Simulation summary

According to r2SCAN+rVV10, the band of the O-H stretch of hydrogen-bonded OH bonded to Ge (the lower in wavenumber of 2 such; one mode per cell) at the reacting site after the step Ge-O-H* + Hf(NMe2)4 → Ge-O-Hf(NMe2)3* + HNMe2 (earlier: GeCl4 binds at O-H and loses Cl as HCl, then H2O replaces the grafted group's Cl with OH, releasing HCl (three times)) on α-cristobalite SiO₂(101) surface with 4.9 single silanol groups per nm² (computational cell 1.6 nm² in area) (remark: not checked against measurements; the product may have lower forms) has an infrared intensity (per cell, field normal to the surface) of 160 km/mol.

At the r2SCAN meta-GGA level, the As vacancy at the As-core Lomer dislocation in cubic gallium arsenide (GaAs) (space group F4̄3m) (Burgers vector 1/2⟨110⟩, line along ⟨110⟩, glide plane (001), core structure: 5/7 ring, one defect per 16.0 Å of line) (remark: the crystal between the cell's cores is strongly sheared) shows a distance of its best site from the core's centre (charge -1) of 1.9 Å and an excess Voronoi volume of its best site in the clean core (charge -1) of 4.2 %.

At the HSE06 hybrid DFT level, Lu at the Hf position next to W at the Hf position in monoclinic HfO₂ (charge 0, spin 1/2, about C1 symmetry, nucleus: O with 1 W at 2.12 Å and 3 Hf at 2.17 to 2.27 Å, 2.12 Å from the atom with the most spin) shows an isotropic ¹⁷O hyperfine coupling a of -0.32 MHz, an axial ¹⁷O hyperfine coupling b (A∥ = a + 2b) of -4.93 MHz, a quadrupole coupling eQVzz/h of ¹⁷O of -2.42 MHz, a field-gradient asymmetry η of 0.22, a net spin on the atom (in its Voronoi cell) of 0.037 electrons and a net p spin on the atom (in its PAW sphere) of 0.012 electrons.

According to optB88-vdW//rev-vdW-DF2, AlBr on the Al-terminated (110) surface of D0₂₃ ZrAl₃ (remark: the same calculation in rev-vdW-DF2 missed its lab check on binding energies; some starts fell apart, so it may be short-lived) has a harmonic free energy of adsorption at 10 Pa (200 °C) of -0.63 eV, a harmonic free energy of adsorption at 10 Pa (300 °C) of -0.39 eV and a harmonic free energy of adsorption at 10 Pa (400 °C) of -0.16 eV.

At the optB88-vdW//rev-vdW-DF2 level, the reaction Ti(N(CH3)2)2(NH2)Cl* + H* → Ti(N(CH3)2)2(NH2)* + HCl* on N/Ti-terminated TiN(100) (remark: the same calculation in rev-vdW-DF2 missed its lab check; the saddle is only one stage's, and another may be higher; freeing the products takes more than this barrier; DFT didn't follow the whole path; a reactant or product has no intact minimum) shows an activation barrier from the separately adsorbed reactants of 2.46 eV.

According to r2SCAN with semicore states, a Zn atom (bonded to 4 O at 1.93 to 2.09 Å) in amorphous InZnO_x (In/Zn = 2/1) (defect-free, melt-quenched sample 8) (remark: such values missed their lab check; a learned potential made the glass) has a quadrupole coupling C_Q of ⁶⁷Zn of 38.0 MHz.

According to LAK on r2SCAN geometries, an O atom (bonded to 1 In, 1 Ga and 2 Zn; 2.69 Å from the defect) at an O vacancy holding two H (charge +2; as one H on metal and a hydroxyl; the missing O was bonded to 3 In and 1 Zn; nearest metals In at 2.1 Å, In at 2.3 Å, Zn at 2.3 Å, In at 2.6 Å and Ga at 3.3 Å) in amorphous In-Ga-Zn-O (In:Ga:Zn = 4:1:1) (remark: such values missed their lab check; a learned potential made the glass; the sign means little, as η is near 1) has a quadrupole coupling C_Q of ¹⁷O of 2.58 MHz.

At the r2SCAN molecular dynamics level, the recoil ejection of AlBr from the surface of initially bare Al(110), then modified (added Br: 6.7 per nm²) (kick along the outward normal to the group AlBr as a whole with ligands that it shared with its neighbours, which has 7 Al-Al, 1 Al-Br and 1 Br-Al bonds to the surface and whose Al lies 2.24 Å below the highest atom, 0.90 nm² cell at 0 K, one trajectory after a recoil of 3.651 eV) shows a rise of the AlBr (at 195.98 fs) of 3.50 Å, a rise of the AlBr (at 246.62 fs) of 4.03 Å and a rise of the AlBr (at 305.06 fs) of 4.51 Å.

At the GGA-PBEsol level, substitutional Al on Si sites at the (111) twin boundary of MnP-type NiSi (one segregated atom for every 1.14 nm² of boundary) (remark: not checked against measurements; the cut leaves faces that lie above the crystal's plain ones) shows a Rice-Wang change in the work of separation per solute atom (negative if embrittling) (solute at its most stable site on either fracture surface) of -0.28 eV.

At the HISS level, Sb on Si's site next to interstitial F in diamond cubic Si (space group Fd-3m) (net spin 0 μB at charge +2 and 1 μB at charge +1) (remark: one charge is never the lowest (negative U); the pair isn't bound at some charges; such barriers missed their lab check, and real ones can be far lower) shows a classical capture barrier from the configuration-coordinate curves (hole capture at charge +1) of 0.29 eV.

According to r2SCAN+rVV10 with HSE06 band edges, the Pd interstitial in wurtzite CdSe (space group P6₃mc) (remark: a lower state may be missing; spin-orbit coupling matters here, and is left out; less sure for a partly filled d or f shell) has a transition level above valence band (+1/0) of 0.56 eV and a transition level below conduction band (+1/0) of 1.03 eV.

According to r2SCAN with semicore states, a Ga atom (bonded to 4 O at 1.79 to 1.91 Å) in amorphous Ga2O3 (defect-free, quenched sample 6) (remark: such values missed their lab check; a learned potential made the glass; the sign means little, as η is near 1) has a quadrupole coupling C_Q of ⁷¹Ga of -21.7 MHz.

According to r2SCAN meta-GGA, N-site-doped AlN (P63mc, [O]/([O]+[N]) = 6.25%, N_O = 3.0×10²¹ cm⁻³) (without spin-orbit coupling, periodic arrangement of neutral dopant atoms, undoped bulk r2SCAN cell dimensions) (remark: the same calculation in HSE06 missed its lab check) has a calculated change in the band gap (undoped host with as many electrons in jellium) of -0.036 eV.

According to r2SCAN+rVV10, the reaction Zn-O + H2 → Zn-H + H-O of one molecule with one Zn-O bond in InGaZnO₄ glass (at one typical 2.05 Å bond of the attacked ZnO5 unit, leaving-group O attached to 2 In and 2 Zn, its other bonds at 94°, 101° and 118° to this one) (remark: a learned potential made the glass) has a calculated gap of the cell at Γ (before the molecule comes) of 1.43 eV and a calculated gap of the cell at Γ (with the molecule beside it, before it reacts) of 1.50 eV.

At the PBEsol on HSE06 geometries level, Mg at the Hf position next to Si at the Hf position in hafnium zirconium oxide (HfZrO₄) (space group Pc) (polar o-phase, (001) planes stacked Hf/Zr/Hf/Zr, q = -1, spin state S = 1/2, local symmetry ~C1) (remark: this charge is never the stable one) shows a net spin on all the Hf atoms of -0.01 electrons, a net spin on all the Mg atoms of 0.00 electrons, a net spin on all the O atoms of 1.02 electrons, a net spin on all the Si atoms of 0.00 electrons and a net spin on all the Zr atoms of -0.01 electrons.

At the r2SCAN meta-GGA level, Sn on Ga's site next to a vacancy of N in wurtzite GaN (space group P63mc) (in its lowest form at each charge) (remark: not checked against measurements) shows a lowest principal value of the elastic dipole (positive if it expands the crystal) (charge 0) of -1.6 eV, a middle principal value of the elastic dipole (positive if it expands the crystal) (charge 0) of 2.5 eV and a highest principal value of the elastic dipole (positive if it expands the crystal) (charge 0) of 15.5 eV.